Simulation summary

Q: What does r2SCAN+rVV10 give for polar Pca2₁ HfO2 containing Ba on 6.25% of cation sites together with compensating O-site vacancies on 3.12% of O sites (Hf30Ba2O62 SQS (one configuration), (111) film, in-plane strain 0% biaxial, single domain, long axis labelled 1, polarization axis labelled 3 with its sense taken from the fluorite parent) (remark: not checked against measurements)?
A: The clamped-film piezoelectric coefficient d33,f along the film normal is -3.87 pm/V.